First-principles data

| crystal | space group | theory | mean on site force constant (Ca) [N/m] | mean on site force constant (N) [N/m] | mean on site force constant (F) [N/m] |
|---|---|---|---|---|---|
| Ca2FN | Fd-3m, cubic | r²SCAN | 134 | 146 | 40 |